{"compound": "In2AlN3", "space_group": "Pm", "method": "HISS", "average volume per atom [Å³/atom]": 13.4}
{"compound": "Ti4S5Te3", "space_group": "P3m1", "system": "-1.2% uniaxial strain along [11-20]", "method": "r²SCAN+D3(BJ)", "average volume per atom [Å³/atom]": 22.2}